crystal  symmetry  case  method  remark  result
Ba2CaMgCd2N2As2  Cm  -  HSE06  -  ρ 5.583 g/cm³; average nearest-neighbor distance ⟨d_NN⟩ 2.445 angstrom; a 15.52 angstrom; unit-cell parameter b 4.055 angstrom; c 7.011 angstrom; interaxial angle β in the conventional cell 91.24 °
GaAl5SbAs5  Pmm2, orthorhombic  -  HSE06  -  a 4.070 angstrom; unit-cell parameter b 4.070 angstrom; c 17.24 angstrom; ρ 4.077 g/cm³; average nearest-neighbor distance ⟨d_NN⟩ 2.480 angstrom; smallest first-neighbour distance of aluminum 2.467 angstrom
Mn2Ir  C2/m, monoclinic  at 3 GPa  r²SCAN  -  a 9.229 angstrom; unit-cell parameter b 2.606 angstrom; c 6.037 angstrom; ρ 14.29 g/cm³; average nearest-neighbor distance ⟨d_NN⟩ 2.418 angstrom; smallest first-neighbour distance of manganese 2.345 angstrom
CaCu2SiSe3Te  Ama2, orthorhombic  -  rMS-RPBEl  -  theoretical E_g 1.2 eV
ordered Ge2.5Si2.5C  Cm, monoclinic  +1.6% uniaxial strain along [010]  r²SCAN  -  a 19.03 angstrom; unit-cell parameter b 3.696 angstrom; c 6.408 angstrom; ρ 4.110 g/cm³; average nearest-neighbor distance ⟨d_NN⟩ 2.146 angstrom; smallest first-neighbour distance of silicon 1.974 angstrom
Ti3Re8Al  P3m1, trigonal  -  MACE-MPA-0 (machine-learned potential)  -  Voigt–Reuss–Hill shear modulus 80.57 GPa; E_VRH 220.6 GPa; C11 421.5 GPa; C12 237.2 GPa; C13 200.3 GPa; C33 413.0 GPa
PdNiCuSn  Pmmm  +1.2% shear strain between [001] and [010]  LDA  without LO-TO splitting  maximum zone-center phonon frequency (no LO-TO splitting) 242 cm⁻¹
TiVO4  P212121, orthorhombic  -  optB88-vdW  -  total magnetic moment per atom 0.2 μB per atom